Simulation summary

compound; symmetry; system; method; theoretical band gap [eV]
TiMoSeTe3; P-6m2, No. 187; -; HSE06; 0.00
Zr2Ag; I4/mmm, No. 139; -; r²SCAN; 0.00
Ge2Bi2Se5; Cm, No. 8; -; evGW0@r2SCAN; 0.52
Ba3SnO4; Amm2, No. 38; -; Hartree-Fock; 8.74
W3Ru2; R-3m, No. 166; -; LAK; 0.00
LaPt12B6; R-3m, No. 166; in the LaCo12B6 lattice; PBEsol; 0.00
RuO4; C2/c, No. 15; +2% (001) biaxial strain; GW (G₀W₀@PBEsol); 4.86
Na2IrF6; P-31m, No. 162; +1% (0001) biaxial strain; HSE06; 2.07
S8O; Pca2_1, No. 29; under 6 GPa; GW (G₀W₀@r2SCAN); 3.05
VF3Cl; Pm-3m, No. 221; -; PBEsol; 0.00
RbKCl2F12; R-3, No. 148; -; HSE06; 4.66
Sc5Ge3; P6_3/mcm, No. 193; +2.4% strain applied along the [1-100] axis; HSE06; 0.00
PdSe5SF2; P1, No. 1; -; evGW@r2SCAN; 2.19
C5FeSe5; C2/c, No. 15; +2% (100) biaxial strain; rev-vdW-DF2; 1.51
AuCuPS4; I-4, No. 82; -; PBEsol; 0.00
Au2SnSb; P4/mmm, No. 123; -0.8% strain applied along the [110] axis; HSE06; 0.00